- La4Rh4AgAu [C2/m]: mBEEF (remark: doubtful: it includes the strain energy of another functional's geometry) E_form -0.76 eV per atom